Simulation summary

r2SCAN+rVV10 gives an N atom (bonded to 2 C and Si, and to In of the surface) of intact adsorbed SiMe3(NMe2) on bare In0.5Ga0.5As(110) (coverage 0.69 per nm²) (remark: the alloy is an ordered stand-in) a d(N–C) of 1.48 Å, a d(N–Si) of 1.82 Å, an interatomic distance of the N-In bond (adsorbate to substrate) of 2.40 Å and a height h above the top non-H atom of the adsorbate-free slab of 1.7 Å.
DFT (r2SCAN) gives the N vacancy neighboring Cd on the Ga site in Ga1 N1 (in the q = 0 charge state) (remark: such values missed their lab check, which had only other elements) an initial-state Ga 2p core-level shift (CLS) in binding energy vs. pristine bulk, mean over 2 atoms 2.3 Å from the defect centre of 0.67 eV, an initial-state Ga 2p core-level binding energy shift relative to the pristine crystal for an atom 2.4 Å from the defect center of 0.72 eV and an initial-state Ga 2p core-level binding energy shift relative to the pristine crystal for an atom 3.1 Å from the defect center of -0.14 eV.
transition-state theory on r2SCAN+rVV10 gives the reaction SiH2Cl2(g) → SiHCl2* + H* (dissociative adsorption) at the two atoms of one dimer (bare Si and bare Si) on clean Si(001)-2×1, strained by +1.5% in its plane (2.44 nm² cell) (remark: this method missed its lab check on barriers) a log10 of the surface reaction rate constant in s⁻¹, starting from the adsorbed state, at 400 °C of 10.1 and a log10 of the surface reaction rate constant in s⁻¹, starting from the adsorbed state, at 600 °C of 10.5.
one-shot HSE06 on r2SCAN+rVV10 orbitals and geometries predicts that a free-standing (111) film of 6 cation layers cut from polar orthorhombic (Pca21) ZrO2 (polar axis c, 1×2 cell, with 2 × (OH⁻ added on the positive face and H⁺ added on the negative face), doped with 1 Si for Zr per 92 Å² cell, dopants in the outermost cation layer at the polarization's negative face) (remark: not checked against measurements) has a solution energy with α-cristobalite consumed and monoclinic ZrO2 released of 0.867 eV per Si.
r2SCAN-D4//ωB97X-D3(BJ) gives the reactant complex of the gas-phase insertion SiH2Cl2 + GeH2 → GeH2ClSiH2Cl (singlet) (remark: not checked against measurements) a relative enthalpy ΔH at 298 K (isolated reactants taken as zero) of -42.3 kJ/mol.
RPBE//rev-vdW-DF2 gives SiH2I2 adsorbed on Si-terminated Mo3Si(110) precovered with 3.0 CO per nm² (1.35 nm² cell) (remark: the same calculation in rev-vdW-DF2 missed its lab check on clean surfaces; it may split as it lands; an adsorbed state may be short-lived) an adsorption energy relative to that on the clean surface (positive = destabilized) of 0.12 eV.
hybrid DFT (HSE06) gives the C self-interstitial neighboring an Al substitutional in cubic diamond (C) (charge -2, spin 1/2, about Cs symmetry, nucleus: C with 4 C at 1.44 to 1.58 Å, 2.22 Å from the atom with the most spin, mean of 2 alike) a smallest-magnitude principal value of the ¹³C hyperfine tensor of 63.1 MHz, a ¹³C hyperfine tensor eigenvalue with the second-largest absolute value of 64.2 MHz, a largest-magnitude principal value of the ¹³C hyperfine tensor of 79.6 MHz and a core-polarization contribution to the ¹³C isotropic hyperfine coupling constant of -3.70 MHz.
r2SCAN+rVV10 on rev-vdW-DF2 geometries predicts that an ordered monolayer of the phosphonic acid C6H7O3P (R-PO(OH)2 → RPO3H* + ½ H2, R = phenyl) on (111) face of bare nickel (Γ = 4.81 molecules nm⁻², 2/cell) (remark: not checked against measurements; uncertain by about 0.2 μB) has a ΔM_spin of the FM slab upon adsorption of 0.2 μB per molecule.
LAK on r2SCAN geometries predicts that an O atom (bonded to 2 In and 1 Ga; 3.88 Å from the defect) at an O vacancy holding one H (charge -1; as H on metal; the missing O was bonded to 2 In, 1 Ga and 1 Zn; nearest metals In at 1.8 Å, Zn at 1.9 Å, Ga at 2.3 Å, In at 2.6 Å and Zn at 3.0 Å) in amorphous InGaZnO4 (remark: such values missed their lab check; a learned potential made the glass; it may ionize in a larger cell; metals trap two of the electrons, and in HSE06 such forms are almost never as stable as charge +1) has a ¹⁷O quadrupolar coupling constant C_Q of 4.78 MHz.
rev-vdW-DF2 gives Nb(CH3)3Cl2/NbSi2(10-12) (Si termination, N(CH3)2 precoverage 3.3 nm⁻²) (lateral cell area: 1.53 nm²) (remark: the search may have missed a lower arrangement of the layer; a rough estimate, and no saddle; the path's top lies elsewhere) an energy for the molecule to squeeze through the adlayer, with the gas-phase molecule as zero of 0.91 eV.
CCSD(T)//ωB97X-D3(BJ) gives the bimolecular gas-phase exchange HfH3I + SiH4 → HfH4 + SiH3I (remark: not checked against measurements) a Δ_rH(298 K) of 135.4 kJ/mol.
DFT-PBEsol gives a single Ru adatom on the Cu_0.75Cr_0.25 top layer of Cu(111) (remark: the program warned about an electronic state; functionals disagree on its spin; the added element's arrangement is assumed) a shortest distance to an Cr atom at the most stable adsorption site of 1.95 Å, a Δz from the clean surface's topmost atom, at the most stable binding site of 1.51 Å, a Bader charge q in the most favorable site of -0.16 e and a magnitude of the adatom's Hirshfeld magnetic moment (spin only) at the lowest-energy site of 0.01 Bohr magnetons.
hybrid DFT (HSE06) predicts that a regular Si-O bond near the interface of HfO2/nitrided SiO2 on Si(001) (1.4 Å into the amorphous SiO2 from interface 2, the first interface of SiO2 with HfO2, total charge 0, reaction: Si-O + H2O → Si-OH + H-O) (remark: one path at one site in one model; the reactants have a lower arrangement; not checked against measurements) has an E_IS relative to neutral site + H2O(g) of -0.03 eV.
DFT-PBEsol gives perovskite BaZrO3:(Bi,K) with 1 Bi and 1 K on the Ba sublattice, 8 formula units (cell relaxed to zero stress, most favorable configuration found, in space group Pm, pseudocubic coordinate system with a ≤ b ≤ c) (remark: not checked against measurements) a unit-cell edge length a of 4.151 Å, a b-axis lattice constant of 4.179 Å, a c of 4.190 Å, a V per formula unit of 72.68 Å3, a mean metal–anion–metal bridging angle between octahedra of 170.0 deg and a largest absolute difference between a cell angle and 90° of 0.3 deg.
B3LYP-D4/C-PCM with no outer waters gives [Ce(C2O4)3(H2O)2]³⁻ in aqueous solution (distorted dodecahedral, doublet, ligand bound by 6 carboxyl O; ligand, in any protonation state: oxalate) a max. harmonic vib. freq. of 3842 cm⁻¹.
optB88-vdW//rev-vdW-DF2 predicts that Al(C2H5)(MeCp) adsorbed on Al-terminated D023-ZrAl3(110) (remark: the same calculation in rev-vdW-DF2 missed its lab check; some starts fell apart, so it may be short-lived) has a ΔE_f (vs. Al(s), CH4(g), H2(g)) of 6.23 eV.